amorphous InGaZnO4 (a-InGaZnO4), O atom (neighbours Ga at 1.77 Å (which has 4 O), Ga at 1.85 Å (4 O), Zn at 2.01 Å (4 O); 3.07 Å from the defect) at an O vacancy holding one H (charge +1; as H on metal; the missing O was bonded to 2 Ga and 1 Zn; nearest metals Ga at 1.8 Å, Zn at 1.8 Å, Ga at 2.9 Å, Zn at 3.8 Å and Ga at 3.9 Å) | r2SCAN ΔSCF (remark: not checked against measurements; a learned potential made the glass; without the cell's charged background, about 0.2 eV higher per unit of positive charge) | O 1s core-level shift (CLS) from the mean O binding energy in the pristine film 0.69 eV
the reaction AlCpI2* → AlI2* + (Cp)* on Al/Co-terminated CoAl(110) | harmonic transition-state theory on optB88-vdW//rev-vdW-DF2 (remark: the same calculation in rev-vdW-DF2 missed its lab check on barriers; the barrier may be far too high, as the path may not begin at the reactant's lowest pose; only an estimate, as no saddle converged) | log10 γ at 300 °C, γ = reaction probability per gas-surface collision 0.0
amorphous InGaZnO_x (In/Ga/Zn molar ratio 3/1/2), 11 O atoms (those within 4 Å of the defect) at interstitial H (charge -1; as H on metal; nearest metals In at 1.7 Å, Zn at 2.4 Å, Zn at 2.4 Å, Zn at 2.5 Å and In at 2.8 Å) | r2SCAN (remark: not checked against measurements; a learned potential made the glass; usually not the lowest form at this charge; without the cell's charged background, about 0.2 eV higher per unit of positive charge) | average defect-induced change in the initial-state O 1s binding energy of the same atoms -0.19 eV
(111) surface of iridium with 25% of its fcc hollows occupied by oxygen in a 2×2 superstructure, Cl atom (bonded to Ir of the surface) of reacted SiH2Cl2 (split into ClHSi (on Ir and O), OH (with O from the slab, with no bond to the surface) and Cl (on Ir)), coverage 0.98 per nm² | r2SCAN ΔSCF on r2SCAN+rVV10 geometries (remark: not checked against measurements; other products may be lower) | Cl 2p3/2 binding energy shift relative to Cl bonded to Si in gas-phase SiH2Cl2 (work function of the adsorbate-free surface added) -3.59 eV | initial-state contribution to the Cl 2p3/2 core-level shift relative to Cl bonded to Si in gas-phase SiH2Cl2, with the work function of the adsorbate-free surface added -0.23 eV | core-hole screening part of the Cl 2p3/2 CLS relative to Cl bonded to Si in an isolated SiH2Cl2 molecule, with the pre-adsorption surface work function added to the binding energy -3.36 eV
one N2 molecule on free-standing monolayer h-BN with a triangular nine-atom hole (six B and three N) whose 9 rim atoms each carry one H | r2SCAN+rVV10 (remark: a lower path may be missing) | ZPE correction to the energy of the transition state for passing through, relative to the free gas 0.019 eV
gaseous TaO(OMe)3, name: trimethoxooxotantalum | ωB97M-V without VV10//ωB97X-D3(BJ) | total dipole moment 1.13 D
adlayer of dmap on Al-terminated θ-CuAl2(001), 1.83 nm² cell, dmap: 1-dimethylamino-2-propoxide | rev-vdW-DF2 (remark: the surface itself rearranges; may be far too high, as forms that rebuild the surface were set aside) | eΦ at an adsorbate coverage of 4.4 per nm² 2.68 eV
tetragonal (P42/nmc) ZrO2 doped with Si on 6.25% of the cation sites, plus uncompensated vacancies on 1.56% of the O sites, stress-free, one quasi-random Zr30Si2O63 cell | r2SCAN (remark: the same calculation in r2SCAN+rVV10 missed its lab check; the tetragonal cell is distorted, and is tetragonal only on average) | mean strain-clamped static permittivity, electronic plus ionic 45.3 | smallest principal value of εr^S (static) 21.5 | intermediate principal static dielectric constant at constant strain 46.5 | ε_max^S (static, largest principal value) 67.9
Si(OH)2O(SiH2O) ring + OH⁻ reaction (aqueous, Si-O cleavage at Si(OH)2-O, strained SiO2 cluster model), 3 further explicit waters, etchant at 1 mol/L, associative path | DLPNO-CCSD(T)/CBS//B3LYP-D4 plus ωB97M-V/SMD solvation (remark: this method missed its lab check) | ΔG of the reactant complex vs. separated reactants (25 °C) -29.9 kJ mol⁻¹ | ΔG(INT1, adduct) at 25 °C relative to separated reactants 8.7 kJ mol⁻¹ | ΔG‡(TS2, H transfer) measured from the separated reactants at 25 °C 17.1 kJ mol⁻¹ | relative Gibbs energy of the adduct INT2 (25 °C, separated reactants as zero) 14.9 kJ mol⁻¹ | Gibbs free energy of the third intermediate (adduct) relative to the separated reactants at 25 °C -55.9 kJ mol⁻¹ | free energy of the Si–O bond-breaking transition state TS4 relative to the isolated reactants at 25 °C -51.5 kJ mol⁻¹
alpha-gallium oxide in R-3c, rhombohedral, B(Ga) center, neutral, B relaxed off the site, averaged over directions | HSE06 (partly with r2SCAN force constants) + T-matrix and Boltzmann transport (remark: the same calculation in r2SCAN missed its lab check; the change in the bonds probably reaches beyond the atoms calculated) | phononic thermal conductivity at room temperature with 1 × 10¹⁷ defects per cubic centimeter 14.7 W/mK | κ_lat(300 K) at a defect concentration of 1×10¹⁸ cm⁻³ 14.7 W/mK | κ_lat(300 K) at a defect concentration of 1×10¹⁹ cm⁻³ 14.4 W/mK | lattice heat conductivity for 1 × 10²⁰ defects per cubic centimetre at room temperature 12.4 W/mK | 300 K lattice thermal conductivity at a defect density of 1E21 cm-3 7.29 W/mK
gas-phase reaction [GaMe2(NMe2)]2 → 2 GaMe2(NMe2) | a collision-limit estimate on CCSD(T)//PBE0-D3(BJ) (remark: not checked against measurements) | upper bound on log10(k∞/s⁻¹) at 200 °C -0.9 | upper bound on log10(k∞/s⁻¹) at 300 °C 2.7 | upper bound on log10(k∞/s⁻¹) at 400 °C 5.2
the gas-phase reaction LaCp2(SH) → LaCp2 + SH | PBE0-D3(BJ) | r(La-S), leaving ligand, reactant geometry 2.733 Å | Wiberg-Mayer bond order to the leaving group (total) 0.97 | relaxed force constant of the bond that breaks 115 N/m | Q_Bader(L), L = leaving ligand, reactant geometry -0.69 e | electronic dissociation energy to frozen fragments 398 kJ mol⁻¹
HI(ads) on freestanding ML-MoS2, coverage 0.72 per nm², intact | rev-vdW-DF2//r2SCAN+rVV10 (remark: not checked against measurements) | energy of adsorption, negative when adsorption is favorable -0.20 eV
amorphous InGaZnO_x (In/Ga/Zn molar ratio 2/1/1), O atom (neighbours In at 2.01 Å (which has 4 O), In at 2.09 Å (5 O), In at 2.12 Å (5 O)), defect-free, quenched sample 1 | r2SCAN (remark: not checked against measurements; a learned potential made the glass) | initial-state O 1s binding energy relative to the average for oxygen in the defect-free film -0.12 eV
Pca2₁ HfO2 with 3.12% Ca on cation sites, compensated by vacancies on 1.56% of O sites, (111) film at -2% biaxial strain, one quasi-random Hf31CaO63 cell, uniform polarization reversal with oxygen crossing the cation planes, through Pbcm | r2SCAN (remark: not checked against measurements) | energy barrier for polarization reversal 162.4 meV per formula unit | energy offset of the reversed-polarization state from the starting state, without dopant migration 0.7 meV per formula unit | c-axis spontaneous polarization, half the polarization change on switching 66.2 μC/cm²
gas-phase reaction Zr(NHMe)(NMe2)3 → ZrH(NMe2)3 + HN=CH2 | ωB97M(2)//PBE0-D3(BJ) (remark: not checked against measurements) | heat of reaction at 298 K (ΔH, negative if exothermic) 194.7 kJ mol⁻¹
adsorbed layer of N atoms on Al/Ir-terminated IrAl(110), 1.02 nm² cell | r2SCAN+rVV10//rev-vdW-DF2 (remark: not checked against measurements; the surface itself rearranges; lies above a mixture of thinner and denser layers in rev-vdW-DF2) | ΔEf per adsorbate at 7.8 nm^-2 vs. N2(g), mean 0.21 eV | ΔEf per adsorbate at 9.8 nm^-2 vs. N2(g), mean 0.26 eV
wurtzite-type AlN with gadolinium substituted on 8.33% of the cation sites, (0001) film at -1% biaxial strain, one quasi-random Al44Gd4N48 cell, uniform polarization reversal through the layered hexagonal structure | HSE06 on r2SCAN+rVV10 geometries (remark: not checked against measurements) | energy barrier for polarization reversal 494.9 meV per formula unit
O vacancy near the o-Hf0.5Zr0.5O2(100)/a-SiO2 interface, 5.7 Å into the orthorhombic Hf0.5Zr0.5O2 from interface 2, at a site bonded to 2 Hf + 1 Zr | HSE06 (remark: one site in one model) | net spin magnetic moment in charge state -2 0.00 μB | minimum Hf-Zr distance across the vacancy (q = -2) 3.14 Å
isolated neutral N–Ge atom pair, lowest electronic state found, positive if the Ge end is positive | scalar-relativistic r2SCAN | dipole moment at R = 0.9 Å 0.09 D | dipole moment at R = 1 Å 0.82 D | dipole moment at R = 1.1 Å 1.29 D | dipole moment at R = 1.2 Å 1.66 D | dipole moment at R = 1.3 Å 1.96 D | dipole moment at R = 1.4 Å 2.24 D
an adlayer of NO on Ni(111), 0.85 nm² cell | rev-vdW-DF2 | eΦ at an adsorbate coverage of 1.2 per nm² 5.55 eV | mean atoms-in-molecules (Bader) net charge per adsorbate at 1.2 per square nanometre -0.53 e | eΦ at an adsorbate coverage of 4.7 per nm² 6.05 eV | mean atoms-in-molecules (Bader) net charge per adsorbate at 4.7 per square nanometre -0.50 e | eΦ at an adsorbate coverage of 7.1 per nm² 6.24 eV | mean atoms-in-molecules (Bader) net charge per adsorbate at 7.1 per square nanometre -0.48 e
O2 adsorbed on Si-terminated ZrSi2(021) (axes c < a < b) | rev-vdW-DF2 (remark: this method missed its lab check on binding energies; some starts fell apart, so it may be short-lived) | harmonic ΔG_ads at 200 °C, 10 Pa -1.71 eV | harmonic ΔG_ads at 300 °C, 10 Pa -1.46 eV | harmonic ΔG_ads at 400 °C, 10 Pa -1.22 eV
Si(100)-(2×1) with H-Si-Si-H surface dimers (one H per dimer atom), reaction [C4H9O3P]H* + HfCl4 → [C4H9O3P]HfCl3* + HCl at a full inhibitor layer of butylphosphonic acid (bound by BuPO3H2 + H* → PC4H10O3* + H2; 5.1 per nm²), less one molecule per cell,, 1.18 nm² cell, gas at 10 Pa | transition-state theory on rev-vdW-DF2//r2SCAN+rVV10 (remark: not checked against measurements; from a constrained structure, not a true saddle; the products lie above the transition state; with estimated vibrations) | log10 of the site-normalised net rate (s⁻¹) at 150 °C, parallel reactions not considered -4.2 | log10 of the site-normalised net rate (s⁻¹) at 250 °C, parallel reactions not considered -3.4 | log10 of the site-normalised net rate (s⁻¹) at 350 °C, parallel reactions not considered -2.9
gaseous GeF4(py)⁻, doublet, anion of: tetrafluoro(pyridine)germanium | ωB97X-D3(BJ) | Hirshfeld spin population on the pyridine ligand 0.97